r2SCAN+rVV10 gives NaNiF3 (Pm-3m) a calculated density of 3.85 g/cc, a formation energy with respect to competing phases of 72 meV atom⁻¹ and an energy of cohesion of 4.27 eV per atom.
PBE gives Y2NCl3 (C2/c) a calculated density of 3.70 g/cc, a formation energy with respect to competing phases of 13 meV atom⁻¹ and an energy of cohesion of 5.14 eV per atom.
r²SCAN predicts that Cs2Te (Fm-3m) has a calculated density of 3.63 g/cc and a formation energy with respect to competing phases of -167 meV atom⁻¹. Experiment gives Cs2Te (Pnma) a density of 4.3 g/cm³ (pycnometric).
HSE06 gives Ba2BiH (Pnma) a calculated electronic band gap of 1.5 eV.
the learned potential PET-OMATPES, at its own relaxed structure and not DFT's gives Ba2Ni2GeP (Pnma) a mean atomic volume of the MLFF-optimized structure of 23.32 A^3/atom, a MLIP formation energy (MLIP-relaxed structures) of -0.662 eV per atom and an energy relative to competing phases from a machine-learning potential at its own optimized geometries of 154 meV atom⁻¹.
r2SCAN+U gives LiHg2TiF6 (C2) an atomic volume of 16 A^3/atom.
PBE predicts that Sc3Cu2Be13 (P6/mmm) has an atomic volume of 11 A^3/atom.
HSE06 gives Rb2(OH)Br (P21/m) a calculated electronic band gap of 5.0 eV.
r²SCAN predicts that CrFe2Co2B5 (P21/m) (remark: the magnetic order is undecided) has a maximum atomic magnetic moment μ_max of 2.12 μ_B, a magnetization of 0.00 T, an unsigned degree of spin polarisation at E_F of 0.0 % and an energy gain of the FM state over the most stable alternative spin configuration of -1 meV per magnetic atom.
HSE06 gives Li2SrTiO4 (I-42m) a formation energy from the elements of -2.8 eV per atom.
r²SCAN gives K2GeBr6 (Fm-3m) a clamped-ion permittivity ε_∞ computed with the r2SCAN functional of 3.63.
r²SCAN predicts that MnFe2TeSe3 (P1) has a total magnetic moment per atom of 0.7 μB/atom.
r²SCAN predicts that SrMnIrO6 (P312) has a calculated density of 5.99 g/cc, a formation energy with respect to competing phases of -20 meV atom⁻¹ and an energy of cohesion of 5.04 eV per atom.
r²SCAN gives Rb2NiAs2 (Cmcm) a formation energy from the elements of -0.3 eV per atom.
LAK predicts that Li4MgP2 (R3m) has an atomic volume of 15 A^3/atom.
r2SCAN+U gives Na2NiCoO4 (P2/m) an atomic volume of 10 A^3/atom.